DFT results

Formula	Symmetry	Case	Functional	Remark	Result
BeAl2Te4	No. 82	-	PET-OMat-S (machine-learned potential)	-	isotropic shear modulus μ (Hill approximation) 22.42 GPa; aggregate Young's modulus Y (VRH) 55.09 GPa; elastic stiffness c11 53.30 GPa; elastic stiffness c12 25.66 GPa; elastic stiffness c13 23.29 GPa; elastic stiffness c33 53.52 GPa
TaNbCo3Cu	R3m	+3% biaxial strain in the (0001) plane	HSE06	without LO-TO splitting	highest optical phonon frequency at Γ 400 cm^-1
GdTaSbO	No. 129	-	PBEsol+U	-	calculated band gap 0.00 eV
wurtzite magnesium telluride	-	uniaxial strain ∥ [11-20]: -3%	r2SCAN	-	strain energy 3.755 meV per atom; uniaxial normal stress (compression negative) -1.201 GPa
Zr3Ti3Ge2As	No. 189	-1% biaxial strain parallel to (0001)	r2SCAN+D3(BJ)	-	cell volume per atom 17.5 A^3/atom
AgGaP2Se6	No. 5	-	HLE17	-	CBM effective mass 0.29 m0
AZTS (Ag2ZnSnS4)	No. 121	-	PBEsol	without LO-TO splitting	highest optical phonon frequency at Γ 329 cm^-1
Ni2InF8	No. 12	in the Pd2InF8 lattice	rVV10	-	magnetic moment per atom 0.27 μ_B/atom
Sc3Co6ZnIn2	No. 12	-	r2SCAN	without LO-TO splitting	highest optical phonon frequency at Γ 280 cm^-1
PbHg2ZnTe4	No. 25	-	PBEsol	-	cell volume per atom 35.2 A^3/atom
Zr2SnPtS8	No. 156	-	HSE12	-	calculated band gap 1.57 eV
Ga2BiSbO8	No. 71	-	r2SCAN	-	CBM effective mass 0.17 m0
SrAg2SiS4	No. 23	-	HSE06	-	formation enthalpy -0.99 eV atom⁻¹
BaCaGe4S10	No. 1	-	SevenNet-l3i5 (machine-learned potential)	-	minimum optical phonon frequency ω_min at the Γ point (imaginary modes negative) 44.17 cm^-1
ZrSiC2	No. 156	+1.2% biaxial strain parallel to (0001)	HSE06	-	calculated band gap 1.64 eV
HfTiSn2C4	No. 156	-	PBEsol	without LO-TO splitting	highest optical phonon frequency at Γ 726 cm^-1